Computed values

rev-vdW-DF2//r2SCAN+rVV10 gives the reaction O(g) → O(surface) on dimerized Ge(100)-(2×1) surface with one H per dimer atom, after 0.8 O/nm² are adsorbed (lateral cell area of 1.28 nm²) (remark: r2SCAN+rVV10 missed its lab check on metals) a mean differential reaction energy over the range from zero to this coverage of -5.52 eV.
r2SCAN+rVV10 predicts that the reaction 1/2 H2(g) → H(surface) on initially bare Ag(111), after adsorbing 27.8 H per nm² (0.86 nm² cell) (remark: this method missed its lab check; a rebuilt layer, which a real surface needn't reach) has a mean differential reaction energy over the range from zero to this coverage of 0.33 eV and an average reaction energy from 20.9 per nm² to this coverage of 0.48 eV.
RPBE//r2SCAN+rVV10 gives the reaction O(surface) + 2 HCl(g) → 2 Cl(surface) + H2O(g) on initially bare rutile GeO2(110), after replacing 0.9 O per nm² by 2 Cl each (1.07 nm² cell) (remark: not checked against measurements; sensitive to the slab's thickness) a mean differential reaction energy over the range from zero to this coverage of -0.45 eV.
rev-vdW-DF2//r2SCAN+rVV10 gives the reaction O(surface) + 2 HCl(g) → 2 Cl(surface) + H2O(g) on initially clean (100) surface of MgO after 5.7 O per nm² have each been replaced by 2 Cl (lateral cell area of 1.41 nm²) (remark: not checked against measurements; a rebuilt layer, which a real surface needn't reach) an average reaction energy from 2.8 per nm² to this coverage of -0.97 eV.
rev-vdW-DF2//r2SCAN+rVV10 predicts that the reaction H2S(g) → S(surface) + H2(g) on S-covered (11.5 per nm²) rearranged C54-TiSi2(001), starting from the bare surface (lateral cell area of 1.57 nm²) (remark: not checked against measurements; a rebuilt layer, which a real surface needn't reach) has a mean differential reaction energy over the range from zero to this coverage of -1.38 eV.
HSE06//r2SCAN+rVV10 predicts that the reaction O(surface) + 1/2 S2(g) → S(surface) + 1/2 O2(g) on initially bare rutile TiO2(110), after replacing 3.5 O per nm² by S (lateral cell area of 1.15 nm²) (remark: not checked against measurements; sensitive to the slab's thickness) has a mean differential reaction energy over the range from zero to this coverage of 2.30 eV.
r2SCAN+rVV10 predicts that the reaction I(g) → I(surface) on initially clean Ru(10-10) after adsorption of 4.4 I atoms per nm² (lateral cell area of 0.92 nm²) (remark: this method missed its lab check; r2SCAN+rVV10's magnetism here may be an artefact) has a mean differential reaction energy over the range from zero to this coverage of -3.71 eV.
RPBE//r2SCAN+rVV10 gives the reaction HCl(g) → HCl(surface, split or whole) on restructured bare (001) surface of monoclinic ZrO2 following uptake of 8.4 HCl per nm² (lateral cell area of 1.07 nm²) (remark: not checked against measurements; a rebuilt layer, which a real surface needn't reach) a mean differential reaction energy over the range from zero to this coverage of -0.65 eV and an average reaction energy from 5.6 per nm² to this coverage of -0.45 eV.
rev-vdW-DF2//r2SCAN+rVV10 predicts that the reaction N(g) → N(surface) on initially clean Rh(111) after adsorption of 5.4 N atoms per nm² (lateral cell area of 0.75 nm²) (remark: r2SCAN+rVV10 missed its lab check; r2SCAN+rVV10's magnetism here may be an artefact) has a mean differential reaction energy over the range from zero to this coverage of -5.50 eV.
HSE06//r2SCAN+rVV10 gives the reaction F(g) → F(surface) on initially unpassivated silicon (111), 2×2 adatom model with rest atoms, after adsorbing 2.6 fluorine atoms per nm² (lateral cell area of 1.53 nm²) (remark: r2SCAN+rVV10 missed its lab check on metals; a rebuilt layer, which a real surface needn't reach) a mean differential reaction energy over the range from zero to this coverage of -5.68 eV.
rev-vdW-DF2//r2SCAN+rVV10 gives the reaction NH3(g) → N(surface) + 3/2 H2(g) on initially bare InP(110), after adsorbing 1.4 N per nm² (1.47 nm² cell) (remark: r2SCAN+rVV10 missed its lab check on metals; a rebuilt layer, which a real surface needn't reach; this coverage is unstable against its neighbours, or a lower structure was missed) a mean differential reaction energy over the range from zero to this coverage of 1.53 eV.
r2SCAN+rVV10 predicts that the reaction 1/2 F2(g) → F(surface) on F/HfN(100) with 19.6 F atoms nm⁻² adsorbed on the originally clean surface (lateral cell area of 0.81 nm²) (remark: not checked against measurements; a rebuilt layer, which a real surface needn't reach; the slab may be too thin) has a mean differential reaction energy over the range from zero to this coverage of -4.85 eV and an average reaction energy from 14.7 per nm² to this coverage of -4.26 eV.
rev-vdW-DF2//r2SCAN+rVV10 predicts that the reaction O(surface) + F2(g) → 2 F(surface) + 1/2 O2(g) on F-substituted α-Al2O3(1-102) (initially bare, 1.6 O replaced per nm², 2 F per replaced O) (lateral cell area of 1.22 nm²) (remark: not checked against measurements; a rebuilt layer, which a real surface needn't reach) has a mean differential reaction energy over the range from zero to this coverage of -4.99 eV.
RPBE//r2SCAN+rVV10 gives the reaction S(g) → S(surface) on initially bare ZrN(100), after adsorbing 9.5 S per nm² (0.84 nm² cell) (remark: not checked against measurements; a rebuilt layer, which a real surface needn't reach; the slab may be too thin) a mean differential reaction energy over the range from zero to this coverage of -4.06 eV.
HSE06//r2SCAN+rVV10 predicts that the reaction NH2(surface) + HCl(g) → Cl(surface) + NH3(g) on GaN(10-10) terminated by one NH2 per top Ga and one H per top N, after NH2→Cl substitution of 6.1 per nm² (lateral cell area of 0.99 nm²) (remark: not checked against measurements) has a mean differential reaction energy over the range from zero to this coverage of -0.89 eV and an average reaction energy from 4.1 per nm² to this coverage of -0.61 eV.
r2SCAN+rVV10 predicts that the reaction 1/2 H2(g) → H(surface) on initially bare Co(0001), after adsorbing 9.5 H per nm² (0.63 nm² cell) (remark: this method missed its lab check) has a mean differential reaction energy over the range from zero to this coverage of -0.61 eV and an average reaction energy from 6.3 per nm² to this coverage of -0.58 eV.